How well do first-principles methods describe LuFe2B2 (I4/mmm)?

Lattice constant c: calculated: DFT-PBE 9.253 Å | expt.: 9.288 Å (ThCr2Si2 type, 298 K)
Lattice constant a: calculated: DFT-PBE 3.459 Å | expt.: 3.499 Å (ThCr2Si2 type, 298 K)